Calculated properties

At the DFT (PBEsol) level, a P-for-Te substitution (4-fold site) in Zr4BTe4 in C2/m, no. 12 (site fraction 1/12) shows a density of states N(E) averaged over approximately EF ± 0.4 eV of 0.393 states/eV per atom.
At the HSE06 hybrid DFT level, La2Rh2Pd4B in P4/mmm, no. 123 shows a density of states N(E) averaged over approximately EF ± 0.4 eV of 0.144 states/eV per atom.